γ-Nb4N3 [I4/mmm] / r²SCAN / volumetric mass density: 8.25 g/cm^3 / formation energy ΔEcp relative to the most competing phases: 77 meV atom⁻¹ / cohesive energy (E_coh): 6.86 eV atom⁻¹ / DOS(EF): 0.35 per eV per atom; vs lab value: NbN0.75 (alloy, γ, I4/mmm): density 8.32 g/cm³ (pycnometric)